{"formula": "ScTaO₄", "sg": "Cmmm, orthorhombic", "xc": "PBE", "E_f [eV per atom]": -3.2}
{"formula": "Ni₃S₄", "sg": "I4₁/amd, tetragonal", "xc": "r2SCAN", "lattice parameter along the a axis [Å]": 6.641, "lattice parameter c [Å]": 9.390}
{"formula": "TaN", "sg": "P6₃/mmc, hexagonal", "case": "(101̄0)-oriented surface, 10.2 Å thick", "xc": "r²SCAN+SOC", "remark": "doubtful: it includes the strain energy of another functional's geometry", "E_surf [J/m^2]": 2.4}
{"formula": "NaLaO₂", "sg": "R3̄m, rhombohedral", "xc": "PBEsol", "cell volume per atom [Å^3/atom]": 16}
{"formula": "PdNiSi₄", "sg": "R3̄m, rhombohedral", "case": "(112̄0)-oriented surface, 7.9 Å thick", "xc": "PBEsol", "mean NN distance [Å]": 2.359, "slab thickness between the outermost nuclei [Å]": 6.077, "minimum interatomic distance [Å]": 2.281}
{"formula": "MnFe₂Co", "sg": "Cmmm, orthorhombic", "case": "(010)-oriented surface, 3.9 Å thick", "xc": "PBEsol", "remark": "doubtful", "mean NN distance [Å]": 2.314, "slab thickness between the outermost nuclei [Å]": 2.092, "minimum interatomic distance [Å]": 2.140}
{"formula": "face-centered cubic Ni", "case": "substitutional Cu atom, site fraction 1/27", "xc": "PBEsol", "near-Fermi-level density of states (DOS, window half-width ≈ 0.4 eV) [states/eV per atom]": 1.494, "spin polarization near the Fermi level [%]": -65.78, "maximum local spin moment [μ_B]": 0.647}
{"formula": "In₂AlP₃", "sg": "P3m1, trigonal", "case": "(112̄0)-oriented surface, 4.1 Å thick", "xc": "HSE06", "computed band gap [eV]": 2.7}